{"formula": "CuNiPdO4", "sg": "Imma", "xc": "r²SCAN+U", "ΔHf [eV atom⁻¹]": -0.82}